Calculated properties

a-Ga-Zn-O (cation ratio Ga:Zn = 5:1), Ga atom (bonded to 4 O at 1.82 to 1.86 Å) (the higher in coupling of 2 such), pristine structure from quench run 2
functional: HSE06 on r²SCAN geometries
remark: such values missed their lab check; a learned potential made the glass
quadrupole interaction constant C_Q of the ⁷¹Ga nucleus: 14.5 MHz

clean NiAl(110), surface Al atom (bonded to 6 Ni and 4 Al; level with the surface's top heavy atom; one of 8 alike)
functional: RPBE ΔSCF on r²SCAN+rVV10 geometries
remark: its lab check passed, but had no case like this; its calibration, in a metal, may not carry over
Al 2p3/2 binding energy (referenced to the Fermi level, calibrated to one measured line): 72.33 eV

polar orthorhombic Hf0.5Zr0.5O2 whose cation sites are 6.25% La and 3.12% Ce, with 1.56% of the O sites vacant to compensate, no applied stress, random alloy modelled by one Zr15Hf14La2CeO63 SQS, single-domain, axis convention: 1 the longest axis, 3 parallel to P on the fluorite-referenced branch
functional: PBEsol
remark: not checked against measurements
C44: 78 GPa
C55: 71 GPa
C66: 104 GPa

otherwise clean Ge(001)-2×1, strained by +1.5% in its plane, reaction Cl* + H* → HCl(g) (recombinative desorption) at the two atoms of one dimer (Ge-Cl and Ge-H), 2.64 nm² cell
functional: transition-state theory on RPBE//r²SCAN+rVV10
remark: r2SCAN+rVV10 missed its lab check on barriers; the products lie above the transition state
log10 of k in 1/s for the activated step at a temperature of 300 °C: 1.3
log10 of k in 1/s for the activated step at a temperature of 400 °C: 3.1
log10 of k in 1/s for the activated step at a temperature of 500 °C: 4.4

wz-Al0.67Sc0.33N with a cation-site La concentration of 8.33%, (0001) layer biaxially strained by -3%, one quasi-random Al28Sc16La4N48 structure, one polar domain
functional: PBEsol
remark: not checked against measurements
C11: 253 GPa
C12: 145 GPa
C13: 118 GPa
C33: 240 GPa
C44: 57 GPa

perovskite PbSnO3, stress-free, space group R3c, pseudocubic axes a ≤ b ≤ c
functional: r²SCAN+rVV10
length of lattice vector a: 4.072 Å
b lattice parameter: 4.073 Å
cell length c: 4.073 Å
unit-cell volume per formula unit (V/Z): 67.54 Å³

reactant complex of the gas-phase oxidative addition MoCp(CO)(NO) + HCl → MoHCpCl(CO)(NO), in the singlet electronic state
functional: ωB97X-D3(BJ)
Cl–H distance (bond broken in the reaction): 1.29 Å
Mayer bond index of the Cl-H bond that the reaction cleaves: 0.94
Mo–Cl distance (bond formed in the reaction): 2.53 Å
bond order (Mayer) of the Mo–Cl bond formed on going from reactants to products: 0.40
Mo–H distance (bond formed in the reaction): 3.17 Å
bond order (Mayer) of the Mo–H bond formed on going from reactants to products: 0.00

bare Mo(110) surface, Cl atom (in AlCl; bonded to Al) of reacted AlCl3 (split into AlCl (on Mo) and 2 × Cl (on Mo)), surface coverage 0.89 nm⁻²
functional: PBEsol ΔSCF on r²SCAN+rVV10 geometries
remark: its lab check passed, but had no case like this; other products may be lower; a charge-transfer final state, so the main line may lie higher
Cl 2p3/2 binding energy (referenced to the Fermi level, calibrated to one measured line): 198.74 eV

gas-phase reaction AlH3 → AlH + H2
functional: PBE0-D3(BJ)
remark: not checked against measurements
Δ‡H at 298 K (one step): 251.7 kJ/mol
activation entropy ΔS‡ at T = 298 K and p = 1 bar for a single step: 17 J/(mol K)

clean Si0.5Ge0.5(001)-2×1, band of the symmetric Si-H stretch of SiH3 bonded to Si (one mode per cell) at the reacting site after the step SiH4(g) → SiH3* + H* (at the two atoms of one dimer (bare Si and bare Si)), 2.5 nm² cell
functional: PBEsol
remark: the product may have lower forms
vibrational frequency in the harmonic approximation: 2128 cm⁻¹

loss of a C atom from CCHCHCCHC* to the Ru(10-11) surface, leaving CHCCHCHC* + C*
functional: RPBE//rev-vdW-DF2
remark: not checked against measurements
ΔE_r (each adsorbed species calculated separately): -0.02 eV

glassy InGaZnO4, O atom (bonded to 2 In and 1 Ga; 3.24 Å from the defect) at interstitial H (charge -1; as a hydroxyl; nearest metals Zn at 2.2 Å, Ga at 2.4 Å, Ga at 2.6 Å, In at 2.7 Å and Ga at 3.1 Å)
functional: HSE06 on r²SCAN geometries
remark: such values missed their lab check; a learned potential made the glass; the structure isn't a minimum in HSE06; metals trap two of the electrons, and in HSE06 such forms are almost never as stable as charge +1; includes a lasting rearrangement of the glass
¹⁷O quadrupole coupling constant (C_Q): 5.26 MHz